P at the Ga position (PGa) in GaAs (charge +1, spin 1/2, about C3v symmetry, nucleus: As with 4 Ga at 2.45 to 2.46 Å, 3.99 Å from the atom with the most spin, mean of 6 alike) was studied in PBEsol on HSE06 geometries (remark: the isotropic part lacks core polarization; in a test radical the isotropic part was over 25% off the all-electron value), where its isotropic ⁷⁵As hyperfine coupling a equals 48.6 MHz and its axial ⁷⁵As hyperfine coupling b (A∥ = a + 2b) equals 3.03 MHz.
As at the Si position paired with P at the Si position (AsSi–PSi) in alpha-quartz SiO2 (charge -1, spin 1/2, about C1 symmetry, nucleus: As with 3 O at 1.82 to 2.07 Å, part of the defect and with the most spin) was studied in DD-PBE0 on HSE06 geometries (remark: this charge is never the stable one; the isotropic part lacks core polarization), where its isotropic ⁷⁵As hyperfine coupling a equals -30.3 MHz and its axial ⁷⁵As hyperfine coupling b (A∥ = a + 2b) equals 312 MHz.
As at the O position (AsO) in monoclinic Ga2O3 (charge +2, spin 1/2, on the O site with 3 Ga at a mean 1.91 Å, about C1 symmetry, nucleus: As with 1 O at 1.83 Å and 2 Ga at 2.31 to 2.48 Å, part of the defect and with the most spin) was studied in DD-PBE0 on HSE06 geometries (remark: this charge is never the stable one; the isotropic part lacks core polarization), where its isotropic ⁷⁵As hyperfine coupling a equals 49.2 MHz and its axial ⁷⁵As hyperfine coupling b (A∥ = a + 2b) equals 241 MHz.
As at the Al position (AsAl) in AlN (charge +1, spin 1/2, about Cs symmetry, nucleus: As with 4 N at 1.92 to 2.04 Å, part of the defect, 2.04 Å from the atom with the most spin) was studied in hybrid DFT (HSE06) (remark: this charge is never the stable one; the isotropic part lacks core polarization; in a test radical the isotropic part was over 25% off the all-electron value), where its isotropic ⁷⁵As hyperfine coupling a equals 5560 MHz and its axial ⁷⁵As hyperfine coupling b (A∥ = a + 2b) equals 18.9 MHz.